We ran LAK on ordered Sn0.2Si0.8C in R3m (+2.25% shear strain between [1-100] and [0001]) and found that its mean electron effective mass is 0.41 m_e.
When RbSO2F in P21/m (+2% biaxial strain in the (001) plane, other dimensions held) is calculated with mBJ (remark: doubtful), the mean electron effective mass is 2.10 m_e.
When ordered Sn0.5Ge1.5SiN4 in Pm (-0.8% uniaxial strain along [010]) is calculated with DFT (PBEsol), the mean electron effective mass is 0.31 m_e.
When YInTeSe in Ima2 is calculated with r2SCAN meta-GGA, the mean electron effective mass is 0.50 m_e.
When Na3VAs2Cl2 in Fmm2 is calculated with r2SCAN meta-GGA (remark: doubtful), the mean electron effective mass is 3.59 m_e.
We ran DFT (PBEsol) on ordered Cd0.5Zn0.5Te in R3m and found that its mean electron effective mass is 0.05 m_e.
When a two-dimensional crystal of ZnSnTe2 (+3% biaxial strain in its plane) is calculated with LAK, the mean electron effective mass is 0.15 m_e.
We ran DFT (PBEsol) on příbramite (copper antimony diselenide) in Pnma (-1.5% biaxial strain in the (001) plane) and found that its mean electron effective mass is 0.49 m_e.